- RbMgInBr4 (P21/m): r2SCAN+rVV10 average Rb Bader charge 0.87 e, average Mg Bader charge 1.68 e, average In Bader charge 0.73 e, average Br Bader charge -0.82 e
- Al2Na3As3 (Cmcm, No. 63): r²SCAN average Na Bader charge 0.84 e, average Al Bader charge 2.00 e, average As Bader charge -2.17 e
- Cs3Ag2InF9 (P-3m1): r²SCAN average Cs Bader charge 0.92 e, average Ag Bader charge 1.03 e, average In Bader charge 2.16 e, average F Bader charge -0.78 e
- Co4Sc4Ge7 (I4/mmm, No. 139): r²SCAN average Sc Bader charge 1.49 e, average Co Bader charge -0.25 e, average Ge Bader charge -0.71 e
- Sr3In (P4/mmm): r²SCAN average Sr Bader charge 0.66 e, average In Bader charge -1.97 e
- Sr2MgAu4Zn3 (P-4m2): r²SCAN average Sr Bader charge 1.45 e, average Mg Bader charge 1.48 e, average Au Bader charge -1.26 e, average Zn Bader charge 0.22 e
- AgTiZr4 (P4/mmm, No. 123): r²SCAN average Zr Bader charge 0.31 e, average Ti Bader charge -0.03 e, average Ag Bader charge -1.20 e
- Ir3Sr2Ge5 (Ibam, No. 72): r²SCAN average Sr Bader charge 1.38 e, average Ir Bader charge -1.05 e, average Ge Bader charge 0.08 e
- Sn3IrMg (C2/m, No. 12): r²SCAN average Mg Bader charge 1.56 e, average Ir Bader charge -1.85 e, average Sn Bader charge 0.10 e
- Sb3O4F (P2/c, No. 13): r²SCAN average Sb Bader charge 2.00 e, average O Bader charge -1.29 e, average F Bader charge -0.81 e
- NiPrSi2 (Cmcm, No. 63): r²SCAN average Pr Bader charge 1.50 e, average Ni Bader charge -0.80 e, average Si Bader charge -0.35 e
- β-GdH2: r²SCAN average Gd Bader charge 1.60 e, average H Bader charge -0.80 e
- Ac2SI2 (R-3m, No. 166): r2SCAN+rVV10 average Ac Bader charge 1.64 e, average S Bader charge -1.79 e, average I Bader charge -0.74 e
- Sn2Al3PtY3 (P-62m, No. 189): r²SCAN average Y Bader charge 1.58 e, average Pt Bader charge -3.66 e, average Al Bader charge 0.99 e, average Sn Bader charge -2.03 e
- MnCs2Te2 (Ibam, No. 72): r2SCAN+rVV10 average Cs Bader charge 0.76 e, average Mn Bader charge 0.90 e, average Te Bader charge -1.21 e
- Mn2Li3O5 (P-1, No. 2): r2SCAN+U average Li Bader charge 0.90 e, average Mn Bader charge 1.88 e, average O Bader charge -1.29 e